Simulation summary

At the DFT (PBE) level, a (001)-oriented film of nickel monosilicide (roughly 8 Å in thickness, outermost Si sites occupied by Ge) shows a work function φ of 4.5 eV.

At the DFT (PBE) level, the CuCo(11-20) surface (space group P-6m2) (thickness t = 6.1 Å) shows a work function φ of 4.1 eV.

At the DFT (r2SCAN) level, the CoFe4(110) surface (space group I4/m) (thickness t = 13.5 Å) shows a work function φ of 4.0 eV.

According to DFT (PBEsol), the Ta3Ge5Si(001) surface (space group C2) (thickness t = 13.5 Å) has a work function φ of 4.8 eV.

At the DFT (PBE) level, the B27 titanium monosilicide(001) surface (thickness t = 7.5 Å) shows a work function φ of 4.1 eV.

At the DFT (r2SCAN) level, the Ni2RuSi6(001) surface (space group Immm) (thickness t = 17.5 Å) shows a work function φ of 5.1 eV.

At the DFT-LDA level, the fluorite-type CuAl2(110) surface (thickness t = 6.1 Å) shows a work function φ of 4.6 eV.

According to DFT (PBEsol), the L11 CuNi(10-10) surface (thickness t = 5.6 Å) has a work function φ of 4.9 eV.